DFT results

With r²SCAN, we obtain for Y5NiGa2 (Pbam, #55) an interband ε2 (3 eV) of 9.7 and an interband ε2 (5 eV) of 6.7.

Calculations on BaIn3 (Cmcm) with r²SCAN yield an interband ε2 (0.5 eV) of 58, an interband ε2 (0.75 eV) of 52, an interband ε2 (1 eV) of 43, an interband ε2 (1.25 eV) of 30, an interband ε2 (1.5 eV) of 29 and an interband ε2 (2 eV) of 32.

Calculations on RhZnAl3 (P21/c) with r²SCAN yield an interband ε2 (3 eV) of 24 and an interband ε2 (5 eV) of 11.

With r²SCAN, we obtain for Mn2Ni4GaAl (P4/mmm, #123) an interband ε2 (3 eV) of 9.0 and an interband ε2 (5 eV) of 7.4.

With r²SCAN, we obtain for AgIn4SnS8 (R3m, #160) an interband ε2 (0.5 eV) of 0.78, an interband ε2 (0.75 eV) of 2.5, an interband ε2 (1 eV) of 0.48, an interband ε2 (1.25 eV) of 1.3, an interband ε2 (1.5 eV) of 0.57 and an interband ε2 (2 eV) of 1.0.

Calculations on FeRh8 (I4/mmm, #139) with r²SCAN yield an interband ε2 (0.5 eV) of 249, an interband ε2 (0.75 eV) of 127, an interband ε2 (1 eV) of 96, an interband ε2 (1.25 eV) of 76, an interband ε2 (1.5 eV) of 58 and an interband ε2 (2 eV) of 32.

With r²SCAN, we obtain for Sr2Pd5Si4 (Cmce, #64) an interband ε2 (3 eV) of 7.7 and an interband ε2 (5 eV) of 6.6.

With r²SCAN, we obtain for Ba3Sr3Au4 (Amm2) an interband ε2 (3 eV) of 1.8 and an interband ε2 (5 eV) of 4.9.

Calculations on Pd8Sn2Te (I4/mmm, #139) with r²SCAN yield an interband ε2 (0.5 eV) of 79, an interband ε2 (0.75 eV) of 52, an interband ε2 (1 eV) of 31, an interband ε2 (1.25 eV) of 30, an interband ε2 (1.5 eV) of 26 and an interband ε2 (2 eV) of 17.

With r²SCAN, we obtain for Ti3VRu2 (P4/mmm, #123) an interband ε2 (3 eV) of 25 and an interband ε2 (5 eV) of 12.

With r²SCAN, we obtain for CaAuSn (Imm2) an interband ε2 (3 eV) of 14 and an interband ε2 (5 eV) of 5.5.

With r²SCAN, we obtain for Ca6IrAu (P-31c, #163) an interband ε2 (3 eV) of 3.9 and an interband ε2 (5 eV) of 2.9.

Calculations on IrAu2Zn3 (Cmmm) with r²SCAN yield an interband ε2 (3 eV) of 10 and an interband ε2 (5 eV) of 7.6.

With r²SCAN, we obtain for Pd6AuTe (Fm-3m, #225) an interband ε2 (3 eV) of 14 and an interband ε2 (5 eV) of 4.7.

Calculations on AuSbTeO6 (P-31c) with r²SCAN yield an interband ε2 (3 eV) of 0.59 and an interband ε2 (5 eV) of 1.4.

Calculations on Pt2HfGe (Cmcm) with r²SCAN yield an interband ε2 (0.5 eV) of 16, an interband ε2 (0.75 eV) of 15, an interband ε2 (1 eV) of 13, an interband ε2 (1.25 eV) of 11, an interband ε2 (1.5 eV) of 15 and an interband ε2 (2 eV) of 20.

With r²SCAN, we obtain for Ba2SrPt4Sn3 (P-4m2) an interband ε2 (3 eV) of 9.4 and an interband ε2 (5 eV) of 6.1.

With r²SCAN, we obtain for Ti4ZnC2Sb (P-6m2, #187) an interband ε2 (0.5 eV) of 97, an interband ε2 (0.75 eV) of 68, an interband ε2 (1 eV) of 36, an interband ε2 (1.25 eV) of 28, an interband ε2 (1.5 eV) of 22 and an interband ε2 (2 eV) of 14.

Calculations on TaV3C2 (Imma, #74) with r²SCAN yield an interband ε2 (0.5 eV) of 62, an interband ε2 (0.75 eV) of 39, an interband ε2 (1 eV) of 35, an interband ε2 (1.25 eV) of 31, an interband ε2 (1.5 eV) of 25 and an interband ε2 (2 eV) of 21.

Calculations on Al5Ge (Cmmm, #65) with r²SCAN yield an interband ε2 (0.5 eV) of 193, an interband ε2 (0.75 eV) of 107, an interband ε2 (1 eV) of 77, an interband ε2 (1.25 eV) of 51, an interband ε2 (1.5 eV) of 42 and an interband ε2 (2 eV) of 30.

Calculations on La2ZnIn (P4/mmm, #123) with r²SCAN yield an interband ε2 (0.5 eV) of 28, an interband ε2 (0.75 eV) of 29, an interband ε2 (1 eV) of 36, an interband ε2 (1.25 eV) of 38, an interband ε2 (1.5 eV) of 30 and an interband ε2 (2 eV) of 23.

With r²SCAN, we obtain for Sc3Al (Immm, #71) an interband ε2 (3 eV) of 11 and an interband ε2 (5 eV) of 5.3.

Calculations on Ta4AlGe (P4/mcc) with r²SCAN yield an interband ε2 (3 eV) of 17 and an interband ε2 (5 eV) of 9.7.

Calculations on NbMnRuRh (F-43m, #216) with r²SCAN yield an interband ε2 (0.5 eV) of 54, an interband ε2 (0.75 eV) of 44, an interband ε2 (1 eV) of 40, an interband ε2 (1.25 eV) of 37, an interband ε2 (1.5 eV) of 24 and an interband ε2 (2 eV) of 29.